Computed values

a free-standing (001) film of 2 cation layers cut from monoclinic (P21/c) ZrO2, in-plane lattice relaxed, with areas as cut, bare by r2SCAN+rVV10 (remark: not checked against measurements; the film left that phase as it relaxed, and what it became depends on the search) => slab energy in excess of the bulk crystal divided by the total area of both surfaces 1.013 J/m², energy measured from that of the bulk P21/c monoclinic structure 848.4 meV per cation, size of the vacuum-level shift from one face to the other 0.00 eV
a free-standing (101) film of 5 cation layers cut from tetragonal (P42/nmc) HfO2, indexed on a 3.6 × 3.6 × 5.2 Å cell, with 4 × (O added as a peroxide) on each face per 45 Å² cell by PBEsol on r2SCAN+rVV10 geometries (remark: not checked against measurements; the film left that phase as it relaxed, and what it became depends on the search) => slab energy in excess of the bulk crystal and free O2 at 0 K, divided by the total area of both surfaces 1.746 J/m², relative energy (references: bulk monoclinic P21/c and free O2, 0 K) 621.9 meV per cation, oxygen adsorption energy E_ads per adatom in the peroxo configuration, with respect to the clean film and O2 (exothermic if negative) 0.352 eV, size of the vacuum-level shift from one face to the other 0.14 eV
a free-standing (100) film of 2 cation layers cut from polar orthorhombic (Pca21) Hf0.5Zr0.5O2, polar axis c, Hf and Zr in alternate planes, in-plane lattice relaxed, with areas as cut, bare, faces named by its polarization as cut by PBEsol on r2SCAN+rVV10 geometries (remark: not checked against measurements; the film left that phase as it relaxed, and what it became depends on the search) => slab energy in excess of the bulk crystal divided by the total area of both surfaces 0.770 J/m², energy measured from that of the bulk P21/c monoclinic structure 668.0 meV per cation, vacuum level difference between the polar faces (positive minus negative) 0.00 eV